Computed values

Li2ZnGeTe2Se2 [P1] by PET-MAD-S 1.6 (machine-learned potential) → volume per atom 26.5 Å³ per atom
Zr3CN [R-3] by SevenNet-l3i5 (machine-learned potential) → volume per atom 15.4 Å³ per atom
ordered AlP0.4As0.4Sb0.2 [Imm2] by GFN1-xTB (tight binding) → volume per atom 22.1 Å³ per atom
BeIn2SiN4 [I-42m] by OFR2 → volume per atom 11.7 Å³ per atom